{"formula": "4H-SiC", "sg": "P63mc", "case": "Li on C's site, 4H polytype, quasi-cubic (k) C site, charge -1, Li relaxed off the site, like an interstitial beside a vacancy", "xc": "PBEsol", "remark": "from a small supercell, whose images affect the defect strongly", "distance from Li to C (the nearest C among the neighbors of Li and of its starting site) [Å]": 1.99, "stretching force constant between Li and C (the nearest C among the neighbors of Li and of its starting site) [eV/Å²]": 3.0, "distance from Li to C (the 2nd to 3rd nearest C among the neighbors of Li and of its starting site) [Å]": 2.03, "stretching force constant between Li and C (the 2nd to 3rd nearest C among the neighbors of Li and of its starting site) [eV/Å²]": 2.2, "distance from Li to Si (the 2 nearest Si among the neighbors of Li and of its starting site) [Å]": 2.17, "stretching force constant between Li and Si (the 2 nearest Si among the neighbors of Li and of its starting site) [eV/Å²]": 6.0}